Simulation summary

With PBEsol, we obtain for the Zn impurity on the (111) surface of cubic Cu (space group No. 225) (surface: unreconstructed (557), step type: A, terrace width: 12.4 Å, step length per Zn: 7.6 Å, substitution site: step-edge Cu) (remark: converged only to about 0.04 eV) a WF shift vs. the pristine surface of -0.01 eV.